PBEsol gives Cs2KInBr2Cl2 in No. 10 a bulk modulus of 16 GPa.

PET-OMAD-S (machine-learned potential) gives Pb6CdSe7 in No. 139 a bulk modulus of 48 GPa.

PBEsol predicts that PtZnSi in F-43m has a bulk modulus of 153 GPa.

PET-OMat-S+D3(BJ) (machine-learned potential) predicts that CuTl3P2Te2 in No. 115 has a bulk modulus of 48 GPa.

PET-MAD-S 1.6 (machine-learned potential) predicts that RbSnP in R3m has a bulk modulus of 33 GPa.

HSE06 gives Ba3CoN2O in No. 123 a bulk modulus of 49 GPa.

PET-OMAD-S (machine-learned potential) gives Mg4Cu4SnSb3 in P-43m a bulk modulus of 69 GPa.

MACE-MPA-0 (machine-learned potential) predicts that Mg2HfTiO6 in No. 146 has a bulk modulus of 150 GPa.

PBEsol gives Ag2PbSe2Te in No. 36 a bulk modulus of 47 GPa.

HSE06 predicts that Ti4RuIrSi4 in No. 12 has a bulk modulus of 196 GPa.

PBEsol predicts that Ba3Zn3AsP2H3 in No. 146 has a bulk modulus of 56 GPa.

HSE06 predicts that LaPdMnGe2 in No. 119 has a bulk modulus of 97 GPa.

HSE06 gives Y2CuAgSn in No. 38 a bulk modulus of 72 GPa.

PBEsol predicts that BaCo2Sn2 in No. 139 has a bulk modulus of 63 GPa.

MACE-MPA-0 (machine-learned potential) gives Cd3HgZnSTe4 in No. 8 a bulk modulus of 37 GPa.

r2SCAN predicts that Rb2KNbO4 in No. 121 has a bulk modulus of 32 GPa.

r2SCAN predicts that ordered Ba0.5Ca0.5Y2 in No. 123 has a bulk modulus of 25 GPa.

HSE06 gives VNi5 in No. 216 a bulk modulus of 225 GPa.

PBEsol predicts that LiMgZrAu in No. 216 has a bulk modulus of 94 GPa.

PBEsol gives TaNbCN in No. 31 a bulk modulus of 337 GPa.

HSE12s predicts that Ba2Bi2O2Te2S in No. 12 has a bulk modulus of 38 GPa.

r2SCAN predicts that ordered CdS0.2Te0.8 in No. 119 has a bulk modulus of 44 GPa.

PBEsol gives In2B4P3Sb3 in No. 156 a bulk modulus of 88 GPa.

MACE-MPA-0 (machine-learned potential) predicts that B5AlAs2Sb4 in P3m1 (remark: doubtful: the cell is unstable against strain in DFT) has a bulk modulus of 104 GPa.